DFT results

## OsBr4 in Pbca
r²SCAN+rVV10 results
electron effective mass m_n* (density of states): 9.1 m_e
conduction-band effective DOS at 300 K: 6.9e+20 per cm³
energy separation to the next conduction band of the same spin: 0.00 eV
hole effective mass: 6.7 m_e
density-of-states mass m_d* for holes: 6.3 m_e
effective DOS N_v (T = 300 K): 3.9e+20 per cm³

## Gd[B(OH)4](SO4)·2H2O in P21/m
r²SCAN+rVV10 results
electron effective mass m_n* (density of states): 39 m_e
conduction-band effective DOS at 300 K: 6.2e+21 per cm³
energy separation to the next conduction band of the same spin: 0.00 eV
energy separation to the opposite-spin conduction band minimum: 1.33 eV
hole effective mass: 14 m_e
hole eff. mass (in-plane): 13 m_e

## LiIn₂S₃I in Cm, no. 8
r²SCAN+rVV10 results
electron effective mass m_n* (density of states): 0.29 m_e
conduction-band effective DOS at 300 K: 3.9e+18 per cm³
energy distance from the lowest conduction band to the next: 0.85 eV
hole effective mass: 0.98 m_e
density-of-states mass m_d* for holes: 3.9 m_e
effective DOS N_v (T = 300 K): 2e+20 per cm³

## BaErFe4O7 in C2
r²SCAN+U results
electron effective mass m_n* (density of states): 7.5 m_e
conduction-band effective DOS at 300 K: 5.1e+20 per cm³
energy separation to the next conduction band of the same spin: 0.52 eV
hole effective mass: 5.6 m_e
density-of-states mass m_d* for holes: 4.4 m_e
effective DOS N_v (T = 300 K): 2.3e+20 per cm³

## Ba₂SrSn₂O₇ in I4/mmm, no. 139
r2SCAN results
electron effective mass m_n* (density of states): 0.38 m_e
conduction-band effective DOS at 300 K: 5.9e+18 per cm³
energy distance from the lowest conduction band to the next: 1.41 eV
hole effective mass: 4.9 m_e
density-of-states mass m_d* for holes: 12 m_e
effective DOS N_v (T = 300 K): 1.1e+21 per cm³

## Na₃HPo in Pm3̄m, no. 221
r2SCAN results
electron effective mass m_n* (density of states): 0.58 m_e
conduction-band effective DOS at 300 K: 1.1e+19 per cm³
energy distance from the lowest conduction band to the next: 2.31 eV
hole effective mass: 0.72 m_e
density-of-states mass m_d* for holes: 2.9 m_e
effective DOS N_v (T = 300 K): 1.2e+20 per cm³

## Rb2Zn3S4 in Ibam
r2SCAN results
electron effective mass m_n* (density of states): 0.27 m_e
conduction-band effective DOS at 300 K: 3.6e+18 per cm³
energy distance from the lowest conduction band to the next: 0.73 eV
hole effective mass: 2.3 m_e
density-of-states mass m_d* for holes: 4.6 m_e
effective DOS N_v (T = 300 K): 2.5e+20 per cm³

## BaSi₇N₁₀ in Pc, no. 7
r2SCAN results
electron effective mass m_n* (density of states): 0.89 m_e
conduction-band effective DOS at 300 K: 2.1e+19 per cm³
energy distance from the lowest conduction band to the next: 0.38 eV
hole effective mass: 2.7 m_e
density-of-states mass m_d* for holes: 3.5 m_e
effective DOS N_v (T = 300 K): 1.6e+20 per cm³

## C₁₆H₁₄Br₂N₂ in P2₁/c, no. 14
r²SCAN+rVV10 results
electron effective mass m_n* (density of states): 12 m_e
conduction-band effective DOS at 300 K: 1.1e+21 per cm³
energy distance from the lowest conduction band to the next: 0.00 eV
hole effective mass: 2.6 m_e
density-of-states mass m_d* for holes: 2.7 m_e
effective DOS N_v (T = 300 K): 1.1e+20 per cm³

## TlGeF₅ in C2/c, no. 15
r2SCAN results
electron effective mass m_n* (density of states): 1.0 m_e
conduction-band effective DOS at 300 K: 2.5e+19 per cm³
energy distance from the lowest conduction band to the next: 0.80 eV
hole effective mass: 4.0 m_e
density-of-states mass m_d* for holes: 8.7 m_e
effective DOS N_v (T = 300 K): 6.4e+20 per cm³

## Zn₃MnTe₄ in P4̄3m, no. 215
r²SCAN+rVV10 results
electron effective mass m_n* (density of states): 0.91 m_e
conduction-band effective DOS at 300 K: 2.2e+19 per cm³
energy separation to the next conduction band of the same spin: 0.04 eV
hole effective mass: 0.51 m_e
density-of-states mass m_d* for holes: 2.3 m_e
effective DOS N_v (T = 300 K): 8.6e+19 per cm³

## Ba₃Sr₃As₄P₂ in P6̄2m, no. 189
r²SCAN+rVV10 results
electron effective mass m_n* (density of states): 0.40 m_e
conduction-band effective DOS at 300 K: 6.3e+18 per cm³
energy distance from the lowest conduction band to the next: 0.52 eV
hole effective mass: 0.97 m_e
density-of-states mass m_d* for holes: 1.6 m_e
effective DOS N_v (T = 300 K): 4.8e+19 per cm³